Computed values

| compound | symmetry | case | theory | remark | result |
|---|---|---|---|---|---|
| the 180° domain wall on (10-10) in wurtzite SiC | - | the zigzag inversion boundary IDB*, at -4% biaxial strain across the polar axis | HSE06 on r2SCAN+rVV10 geometries | not checked against measurements | wall energy 579.5 mJ/m² |
| am-In2O3 | - | In atom (with a share of the trapped electrons; neighbours O at 2.08, 2.12, 2.31 and 2.39 Å; nearest metal In at 2.80 Å; 1.97 Å from the defect) at an O vacancy (charge 0; the missing O was bonded to 4 In; nearest metals In at 1.8 Å, In at 2.0 Å, In at 2.6 Å, In at 3.0 Å and In at 3.7 Å) | DFT-r2SCAN | not checked against measurements; a learned potential made the glass; it may ionize in a larger cell; with the core hole its sign may differ | initial-state In 1s binding-energy shift (relative to its element's mean in the defect-free film) 0.59 eV; initial-state In 1s binding-energy shift (relative to the same atom without the defect) 0.32 eV |
| single gas-phase pair of neutral Sb and I atoms | - | zero of energy at infinitely separated atoms, lowest electronic state obtained | scalar-relativistic PBE0 | not checked against measurements | interaction energy (0.35 Å apart) 9763.7 eV; interaction energy (0.4 Å apart) 6849.1 eV; interaction energy (0.45 Å apart) 4952.1 eV; interaction energy (0.5 Å apart) 3663.9 eV; interaction energy (0.6 Å apart) 2064.8 eV; interaction energy (0.7 Å apart) 1222.5 eV |
| bare Rh(111) slab | - | N atom (in C4H12N2Si; bonded to 2 C and Si, and to Rh of the surface) of reacted SiH2(NMe2)2 (split into C4H12N2Si (on Rh) and 2 × H (on Rh)), adsorbed at an areal density of 1.01/nm² | PBEsol ΔSCF on r2SCAN+rVV10 geometries | its lab check passed, but had no case like this; other products may be lower | core-level N 1s binding energy (from the Fermi level, calibrated to one measured line) 399.03 eV |
| ordered Hf0.5Zr0.5O2 | P21, #4 | W_Zr defect, ordered alloy | DD-RSH-CAM | - | distance from the W atom to its nearest neighbour, O (charge -1) 2.06 Å; displacement of the W atom from the lattice site (charge -1) 0.29 Å; distance from the W atom to its nearest neighbour, O (charge -3) 2.03 Å; displacement of the W atom from the lattice site (charge -3) 0.70 Å; distance from the W atom to its nearest neighbour, O (charge -4) 2.02 Å; displacement of the W atom from the lattice site (charge -4) 0.85 Å |
| NbCl5 on an isolated monolayer of MoS2 | - | coverage 0.72 × 10¹⁴ cm⁻², molecular state | ωB97M-V//r2SCAN+rVV10 | not checked against measurements | adsorption energy (negative if bound) -0.59 eV |
| Cu(111) (clean surface) | - | triethylaluminium adsorbed, surface cell area 0.88 nm², p = 10 Pa | transition-state theory on rev-vdW-DF2//r2SCAN+rVV10 | this method missed its lab check on desorption; crowded by its periodic images | log10 of the equilibrium fractional coverage by the intact molecule, ignoring reactions (250 °C) -4.6 |
| GaAs(110) fully covered with Ga–OH and As–H groups (one adsorbate per top-layer Ga or As) | - | band of the bend of AsH bonded to three Ga (12 modes per cell), A_cell = 1.4 nm² | rev-vdW-DF2 | not checked against measurements | infrared intensity (per cell, field normal to the surface) 1.1 km/mol |
| process NbOCl2(g) + e⁻ → NbCl2(g) + O⁺(g) + 2e⁻ | - | - | B2GP-PLYP-D3(BJ)//ωB97X-D3(BJ) | not checked against measurements | thermochemical threshold energy at 0 K 21.16 eV |
| hydrogen-free a-SiOC containing 9 at.% carbon (Si42C10O64 cell) | - | reaction Si-C + NH3 → Si-NH2 + H-C of one molecule with one Si-C bond, for a single site chosen for its low-energy transition state, bond length 2.05 Å, the Si under attack bound to 2 O and 2 C and the departing C to 4 Si, Si–C–Si angles to the bond 100°, 101° and 113° | PBE0-D3(BJ) on r2SCAN+rVV10 geometries | the same calculation in r2SCAN+rVV10 missed its lab check on reaction energies; the glass is a bond-switching model | reaction energy (from the free gas and the empty glass, negative if favourable) -0.42 eV |
| parallel-plate capacitor of wurtzite-type Al0.67Sc0.33N(0001) with both Al(111) plates grounded | - | 8 cation planes thick, ordered alloy with zigzag chains of the rarer cation, fcc Al strained to fit the film, abrupt single-domain model, with 1/3 H added for each outermost cation at its top interface, polarized away from the top interface, planes counted from the interface that the polarization points away from | r2SCAN+rVV10 | not checked against measurements; an electrode reconstructed | mean cation Bader charge in cation plane 1 2.22 e; mean cation Bader charge in cation plane 2 2.23 e; mean cation Bader charge in cation plane 3 2.23 e; mean cation Bader charge in cation plane 4 2.23 e; mean cation Bader charge in cation plane 5 2.23 e; mean cation Bader charge in cation plane 6 2.23 e |
| PPt5Tl | P4/mmm, #123 | r2SCAN-optimized geometry | PBEsol + Boltzmann transport with a constant mean free path | not checked against measurements | transverse orbital magnetoresistance Δρ/ρ (averaged over three axes, with field times mean free path at 100 T nm) 1.2 %; transverse orbital magnetoresistance Δρ/ρ (averaged over three axes, with field times mean free path at 1000 T nm) 41 %; longitudinal orbital magnetoresistance Δρ/ρ (averaged over three axes, with field times mean free path at 100 T nm) 0.40 %; longitudinal orbital magnetoresistance Δρ/ρ (averaged over three axes, with field times mean free path at 1000 T nm) 11 % |